Computed values

With GGA-PBEsol, we obtain for Cd₈SeTe₇ (Pmm2, #25) a strong-absorption onset (α = 10 μm⁻¹) of 2.099 eV, an optical reflectance for 589 nm light of 31.17 % and an extinction coefficient k at 589 nm of 0.474.
With HSEsol, we obtain for LuLaO₃ (Pnma, #62) a strong-absorption onset (α = 10 μm⁻¹) of 6.673 eV, an optical reflectance for 589 nm light of 12.05 %, a refractive index at 589 nm of 2.064, an extinction coefficient k at 589 nm of 0.000, a refractive index at 193 nm of 2.714 and an extinction coefficient k at 193 nm of 0.015.
With GGA-PBEsol, we obtain for VAgLi₂S₃Se (Cm, #8) a strong-absorption onset (α = 10 μm⁻¹) of 1.843 eV, an optical reflectance for 589 nm light of 21.87 %, a refractive index at 589 nm of 2.637, an extinction coefficient k at 589 nm of 0.522, a refractive index at 193 nm of 1.903 and an extinction coefficient k at 193 nm of 0.866.
With HSE, we obtain for SnMg₄Se₂STe₂ (Pm, #6) a strong-absorption onset (α = 10 μm⁻¹) of 2.398 eV, an optical reflectance for 589 nm light of 31.92 %, a refractive index at 589 nm of 3.595, an extinction coefficient k at 589 nm of 0.077, a refractive index at 193 nm of 2.019 and an extinction coefficient k at 193 nm of 2.202.
Calculations on Zr₂Zn₂Ag₃CuSe₈ (C2, #5) with GGA-PBEsol yield a strong-absorption onset (α = 10 μm⁻¹) of 1.858 eV, an optical reflectance for 589 nm light of 40.23 %, a refractive index at 589 nm of 4.157, an extinction coefficient k at 589 nm of 1.107, a refractive index at 193 nm of 1.941 and an extinction coefficient k at 193 nm of 1.584.
Calculations on HfO₂ (Pbcn, #60) with r²SCAN yield a strong-absorption onset (α = 10 μm⁻¹) of 5.949 eV, an optical reflectance for 589 nm light of 12.74 %, a refractive index at 589 nm of 2.110, an extinction coefficient k at 589 nm of 0.000, a refractive index at 193 nm of 3.260 and an extinction coefficient k at 193 nm of 0.818. Measurements on HfO2 (phase not stated) find a refractive index of 1.95 (infrared).
Calculations on Al₄CdAsP₃S (Pm, #6) with r2SCAN0 yield a strong-absorption onset (α = 10 μm⁻¹) of 4.720 eV, an optical reflectance for 589 nm light of 19.56 %, a refractive index at 589 nm of 2.586, an extinction coefficient k at 589 nm of 0.000, a refractive index at 193 nm of 3.446 and an extinction coefficient k at 193 nm of 2.835.
With HSE, we obtain for Mg4S3Te (P-4m2) a strong-absorption onset (α = 10 μm⁻¹) of 4.871 eV, an optical reflectance for 589 nm light of 12.91 %, a refractive index at 589 nm of 2.121, an extinction coefficient k at 589 nm of 0.000, a refractive index at 193 nm of 2.709 and an extinction coefficient k at 193 nm of 1.470.
With TPSSh, we obtain for AlIn₂PSb₂ (Pm, #6) a strong-absorption onset (α = 10 μm⁻¹) of 2.153 eV, an optical reflectance for 589 nm light of 36.31 %, a refractive index at 589 nm of 3.987, an extinction coefficient k at 589 nm of 0.411, a refractive index at 193 nm of 1.017 and an extinction coefficient k at 193 nm of 2.482.
Calculations on Al3GaSe2S2Te2 (P1) with GGA-PBEsol (remark: doubtful: two programs disagree under PBEsol) yield a strong-absorption onset (α = 10 μm⁻¹) of 2.646 eV.
With GGA-PBEsol, we obtain for Au4SiGeO6 (P1) a strong-absorption onset (α = 10 μm⁻¹) of 2.569 eV, an optical reflectance for 589 nm light of 23.13 %, a refractive index at 589 nm of 2.833, an extinction coefficient k at 589 nm of 0.220, a refractive index at 193 nm of 1.877 and an extinction coefficient k at 193 nm of 1.159.
With r2SCAN0, we obtain for RhCo₃As₄P₄ (P1, #1) a strong-absorption onset (α = 10 μm⁻¹) of 2.532 eV, an optical reflectance for 589 nm light of 40.90 %, a refractive index at 589 nm of 4.548, an extinction coefficient k at 589 nm of 0.002, a refractive index at 193 nm of 2.149 and an extinction coefficient k at 193 nm of 3.209.
Calculations on TlHg₂CsTe₃Se (P1, #1) with r²SCAN yield a strong-absorption onset (α = 10 μm⁻¹) of 1.826 eV, an optical reflectance for 589 nm light of 31.82 %, a refractive index at 589 nm of 3.124, an extinction coefficient k at 589 nm of 1.150, a refractive index at 193 nm of 1.498 and an extinction coefficient k at 193 nm of 1.611.
With DD-r2SCANH, we obtain for GaIn₃Sr₂S₈ (P222, #16) a strong-absorption onset (α = 10 μm⁻¹) of 4.623 eV, an optical reflectance for 589 nm light of 14.94 %, a refractive index at 589 nm of 2.260, an extinction coefficient k at 589 nm of 0.000, a refractive index at 193 nm of 2.632 and an extinction coefficient k at 193 nm of 1.299.
With HSE, we obtain for AgTlK₂H₄ (Imm2, #44) a strong-absorption onset (α = 10 μm⁻¹) of 2.959 eV, an optical reflectance for 589 nm light of 19.33 %, a refractive index at 589 nm of 2.569, an extinction coefficient k at 589 nm of 0.000, a refractive index at 193 nm of 1.176 and an extinction coefficient k at 193 nm of 1.070.
With HSE, we obtain for Al₂Rb₂Se₃S (P1, #1) a strong-absorption onset (α = 10 μm⁻¹) of 4.928 eV, an optical reflectance for 589 nm light of 10.90 %, a refractive index at 589 nm of 1.986, an extinction coefficient k at 589 nm of 0.000, a refractive index at 193 nm of 2.609 and an extinction coefficient k at 193 nm of 1.113.